Simulation summary

At the diffusion Monte Carlo on cohesion (with LDA's fixed nodes, against r2SCAN) level, caesium difluorophosphate (CsPO₂F₂) (space group Pnma, No. 62) shows a correction by diffusion Monte Carlo to the cohesive energy of 0.04 eV per atom. According to diffusion Monte Carlo on cohesion (with LDA's fixed nodes, against r2SCAN), Rb₃BS₃ (space group P2₁/c, No. 14) has a correction by diffusion Monte Carlo to the cohesive energy of 0.04 eV per atom. At the diffusion Monte Carlo on cohesion (with LDA's fixed nodes, against r2SCAN) level, CsSrPO4 (space group P21/m) shows a correction by diffusion Monte Carlo to the cohesive energy of -0.05 eV per atom. At the diffusion Monte Carlo on cohesion (with LDA's fixed nodes, against r2SCAN+rVV10) level, Ba6ZrS8 (space group Fm-3m) shows a correction by diffusion Monte Carlo to the cohesive energy of -0.30 eV per atom. According to diffusion Monte Carlo on cohesion (with LDA's fixed nodes, against r2SCAN), Li3BP2O8 (space group P-1) has a correction by diffusion Monte Carlo to the cohesive energy of -0.03 eV per atom. At the diffusion Monte Carlo on cohesion (with LDA's fixed nodes, against r2SCAN) level, magnesium diselenite (MgSe₂O₅) (space group Pbcn, No. 60) shows a correction by diffusion Monte Carlo to the cohesive energy of -0.17 eV per atom. At the diffusion Monte Carlo on cohesion (with LDA's fixed nodes, against r2SCAN) level, RbSrBO3 (space group P63/mmc) shows a correction by diffusion Monte Carlo to the cohesive energy of -0.08 eV per atom. At the diffusion Monte Carlo on cohesion (with LDA's fixed nodes, against r2SCAN+rVV10) level, wurtzite-derived Mg₂PN₃ shows a correction by diffusion Monte Carlo to the cohesive energy of -0.17 eV per atom.